Calculated properties

Y3C2 in P-3m1 by r²SCAN => heat of formation -0.42 eV per atom
Ag2CuSbO4 in P1 by HSE06 => heat of formation -0.57 eV per atom
Ba2Au3Si in Imm2 by r²SCAN+rVV10 => heat of formation -0.71 eV per atom
La2SiN3 in Cmce by r²SCAN => heat of formation -1.51 eV per atom
Cd4SiSe6 in Cc by r²SCAN+rVV10 => heat of formation -0.68 eV per atom
Er2TeSe in R-3m by r²SCAN+rVV10 => heat of formation -1.75 eV per atom
Sc3SbTe3 in I4132 by r²SCAN => heat of formation -1.34 eV per atom
Sc3Sb2S in P-3m1 by r²SCAN+rVV10 => heat of formation -1.42 eV per atom